Compound, Case, Theory, Remark, "Minimum segregation energy over all sites, relative to a substitutional site in bulk TiN (negative if bound) [eV]"
O substituting for N at the Σ3 (112)[1-10] symmetric tilt grain boundary in rock-salt TiN, area per solute atom of 0.88 nm², PBEsol, not checked against measurements, -0.69